DFT results

crystal; case; theory; min. d(Al–Al), intracluster [Å]; shortest distance to a surface N atom [Å]; cluster charge by Bader (QTAIM) partitioning [e]; cluster-projected net spin moment, Hirshfeld scheme [Bohr magnetons]; metal–support adhesion energy of the whole cluster, with the free cluster held in its adsorbed shape (positive if bound) [eV]
Al_4/TiN(100) (clean surface); most stable three-dimensional or standing geometry; r2SCAN+rVV10; 2.57; 1.91; 1.24; 0.0; 6.61